{"formula": "monoclinic Co3NiSiGe", "sg": "Pm", "case": "under biaxial strain of +4.5% in the (010) plane", "xc": "PBE", "DOS within ~0.4 eV of EF [states/eV per atom]": 0.917, "DOS spin polarization near EF [%]": -33.07, "maximum site-projected spin moment [μ_B]": 0.817, "E_strained − E_unstrained [meV/atom]": 35.11, "average in-plane stress (tensile positive) [GPa]": 10.01}
{"formula": "tetragonal HfZn2Ge", "sg": "P4/mmm", "xc": "r²SCAN", "elastic stiffness constant C13 [GPa]": 75.48, "elastic stiffness constant C33 [GPa]": 161.8, "elastic stiffness constant C44 [GPa]": 62.11, "Hill-averaged Poisson ratio": 0.278, "polycrystalline longitudinal sound velocity [km s⁻¹]": 4.444, "transverse sound velocity vt of the polycrystalline aggregate [km s⁻¹]": 2.463}
{"formula": "wurtzite GaAs", "sg": "P63mc", "expt.": "GaAs (F-43m): bulk modulus 75.5 GPa (300 K, adiabatic)", "xc": "Tersoff (force field)", "B0 [GPa]": 74}
{"formula": "cubic Ni2ZnCu", "sg": "Fm-3m", "xc": "revPBE", "volume [Å³ per atom]": 12.0}
{"formula": "cubic Fe3Sn", "sg": "Fm-3m", "xc": "PET-OMat-S (machine-learned potential)", "GH [GPa]": 34.15, "Young's modulus (Voigt–Reuss–Hill average) [GPa]": 91.83, "elastic stiffness constant C11 [GPa]": 107.8, "elastic stiffness constant C12 [GPa]": 93.90, "elastic stiffness constant C44 [GPa]": 83.47, "Hill-averaged Poisson ratio": 0.345}
{"formula": "rhombohedral Pb2ZrTiO6", "sg": "R3m", "xc": "PBE", "volume [Å³ per atom]": 13.9}
{"formula": "body-centered cubic Na", "expt.": "bulk modulus 6.3 GPa (299 K, direct isothermal compression)", "xc": "PBE+D3(BJ)", "B0 [GPa]": 9}
{"formula": "hexagonal WC", "sg": "P-6m2", "case": "on the lattice of WN", "xc": "LDA", "DOS within ~0.2 eV of EF [states/eV per atom]": 0.133}